Computed values

initially bare Si-Co-Si-trilayer-terminated CoSi2(111) after adsorption of 16.4 O per nm², 1.10 nm^2 surface supercell | rev-vdW-DF2//r2SCAN+rVV10 (remark: a rebuilt layer, which a real surface needn't reach; the slab may be too thin) | work function: 5.46 eV | change in work function from the unmodified surface: 0.16 eV
α-quartz germanium(IV) oxide, H–H complex (H_i–H_i), charge +1, spin 1/2, about C1 symmetry, nucleus: O with 2 Ge at 1.73 to 1.74 Å, 1.74 Å from the atom with the most spin | r2SCAN on HSE06 geometries (remark: this charge is never the stable one; in a test radical the isotropic part was over 25% off the all-electron value) | isotropic ¹⁷O hyperfine coupling a: -112 MHz | axial ¹⁷O hyperfine coupling b (A∥ = a + 2b): -7.34 MHz
amorphous In2O3, O atom (bonded to 4 In; 3.07 Å from the defect) at an O vacancy (charge 0; the missing O was bonded to 4 In; nearest metals In at 1.7 Å, In at 2.0 Å, In at 2.3 Å, In at 2.7 Å and In at 3.4 Å) | DFT (r2SCAN) (remark: such values missed their lab check; a learned potential made the glass) | quadrupole coupling C_Q of ¹⁷O: 2.57 MHz | field-gradient asymmetry η: 0.04
beta-gallium sesquioxide, Hf–Li complex (Hf_Ga–Li_Ga), ground-state structure at each charge state q | hybrid DFT (HSE06) (remark: the supercell may bias an open shell's anisotropy; not checked against measurements) | lowest principal value of the elastic dipole (positive if it expands the crystal) (charge 0): 10.0 eV | middle principal value of the elastic dipole (positive if it expands the crystal) (charge 0): 12.1 eV | highest principal value of the elastic dipole (positive if it expands the crystal) (charge 0): 14.5 eV
intermediate formed during Al–N scission of the AlN model cluster AlF2(H2O)-NHAl(OH)2(H2O) by aqueous H3PO4, 3 further explicit waters, etchant at 1 mol/L, a path on which the metal first binds the new group; at this point: with the bond whole and a new group other than water on the metal | B3LYP-D4/C-PCM | Al-N distance (bond to the leaving group): 2.005 Å
wurtzite gallium mononitride (P63mc, #186), Sc–F complex (Sc_Ga–F_i), spin magnetic moments of 1 and 0 μB in charge states 0 and -1, respectively | HISS + one-dimensional multiphonon theory with HSE06 coupling (remark: one charge is never the lowest (negative U); one vibration describes it poorly; other routes probably dominate; such values missed their lab check badly, and real capture can be far faster) | direct multiphonon capture cross-section at 300 K (electron capture at charge 0): 9e-22 cm²
P at the Σ11 (113)[1-10] symmetric tilt grain boundary in bcc Mo, substituting on the most compressed Mo site, one solute atom per 0.99 nm² | DFT (r2SCAN) (remark: this method missed its lab check) | segregation energy from a substitutional site in bulk Mo (negative if bound): -2.22 eV
reaction Ni(iPr-amd)* + H* → Ni* + HiPr-amd* on Ni/Si-terminated NiSi(010) (axes b < a < c), HiPr-amd: N,N'-diisopropylacetamidine, iPr-amd: N,N'-diisopropylacetamidinate | rev-vdW-DF2 (remark: this method puts whole depositions too far uphill) | reaction energy (each species adsorbed separately): 0.31 eV
the gas-phase protolysis Pt(CH3)3Cp + CH3CH2OH → Pt(CH3CH2O)(CH3)2Cp + CH4 | ωB97X-D3(BJ) | Pt-O distance (new bond in the first product): 1.99 Å | Pt-O Mayer bond order (new bond in the first product): 0.72 | Hirshfeld charge on the Pt in the first product: 0.55 e | H-C distance (new bond in the second product): 1.10 Å | H-C Mayer bond order (new bond in the second product): 1.00
clean (110)-oriented RuAl surface, surface Al atom (bonded to 6 Ru and 2 Al, and to C and Pt of the adsorbate; 0.2 Å above the adsorbate-free surface's top heavy atom) beside intact adsorbed Pt(MeCp)Me3, coverage 1.00 × 10¹⁴ cm⁻² | r2SCAN on r2SCAN+rVV10 geometries (remark: partly dissociated, with a bond stretched by over 18%; at best metastable, as a reacted form is lower) | Bader charge of Al (ground state): 1.95 e | Bader charge of Al (with the core hole, counting its charge): 0.65 e
wurtzite ZnO containing 16.7 at.% manganese relative to total cations, cell and ions relaxed to zero stress, single Zn40Mn8O48 SQS cell | r2SCAN+rVV10 (remark: the same calculation in HSE06 missed its lab check; a structure has almost no gap, so the k-mesh may be too coarse) | theoretical band gap (counting any defect levels): 0.03 eV
Al2O3 film on the GaN(0001) substrate, O vacancy with added H (charge +3; 2.7 Å into the amorphous Al2O3 from the interface at the Ga face (0001) of GaN; nearest its centre are H at 0.0 Å, O at 1.0 Å and Al at 2.3 Å) in a stack | PBEsol on HSE06 geometries (remark: atoms' shifts narrowly missed their lab check; one small model of the interface; the glass has partly ordered; includes a wider rearrangement of the stack; atoms move off their sites; the passivant doesn't stay bonded at the defect) | initial-state O 1s binding-energy shift caused by the defect (one atom 1.0 Å from the defect's centre): 3.34 eV | initial-state Al 2p binding-energy shift caused by the defect (one atom 2.3 Å from the defect's centre): 2.01 eV | initial-state Al 2p binding-energy shift caused by the defect (one atom 2.4 Å from the defect's centre): 1.91 eV | initial-state O 1s binding-energy shift caused by the defect (one atom 2.4 Å from the defect's centre): 1.43 eV | initial-state O 1s binding-energy shift caused by the defect (one atom 2.6 Å from the defect's centre): 1.00 eV | initial-state O 1s binding-energy shift caused by the defect (one atom 2.7 Å from the defect's centre, the lower in value of 2 sorts there): 0.90 eV
aqueous conversion of [Bi(C4H3O6)(H2O)3] (roughly octahedral, singlet, ligand bound by 1 alcohol O and 2 carboxyl O, protonated at alcohol O) to [Bi(C4H3O6)(H2O)4] (capped trigonal prismatic, singlet, ligand bound by 1 alcohol O and 2 carboxyl O, protonated at alcohol O), balanced by liquid water; ligand, in any protonation state: L-tartrate | ωB97M-V/SMD//B3LYP-D4 with no outer waters (remark: not checked against measurements) | standard Gibbs energy change at 25 °C: 5.8 kJ/mol
TaN(100) (cubic, clean, distorted), surface Ta atom (bonded to 5 N, and to Cl of the adsorbate; 0.5 Å below the adsorbate-free surface's top heavy atom) beside adsorbed atomic Cl, coverage 0.65 × 10¹⁴ cm⁻² | r2SCAN+rVV10 (remark: the thin slab distorts; the surface is metastable, as it has a lower form) | shortest bond length Ta-N: 2.19 Å | longest bond length Ta-N: 2.35 Å | bond length Ta-Cl (to the adsorbate): 2.40 Å
amorphous InGaZnO4 surface model (OH coverage = 6.9 nm⁻²), band of the bend of OH bonded to two Zn (the lower in wavenumber of 2 such; one mode per cell) at the reacting site after the step O-H* + O-SiH2(NEt2)* → (O)2SiH2* + HNEt2 (earlier: SiH2(NEt2)2 binds at O-H and loses NEt2 as HNEt2), supercell cross-section 1.2 nm² | r2SCAN+rVV10 (remark: such values missed their lab check in r2SCAN+rVV10; one small patch, and a learned potential made the glass; the product may have lower forms) | harmonic wavenumber: 599 cm-1 | harmonic wavenumber with D in place of H: 441 cm-1
cubic scandium sesquioxide, Al replacing Sc, Sc site type: 6 × O at mean 2.12 Å, spin polarization 1 μB at q = +1 and 0 μB at q = 0, metastable minimum used for q = +1 | DD-r2SCAN (remark: from an extrapolated curve; such values missed their lab check) | relaxation energy (charge +1, from the geometry of charge 0): 1.17 eV | Huang Rhys factor (charge +1, from the geometry of charge 0): 24